Calculated properties

r²SCAN run on bcc Mo(211) with one adsorbed C atom per cell, 146 Å² surface cell finished: mean Mo-C bond length between added atoms and the substrate = 2.11 Å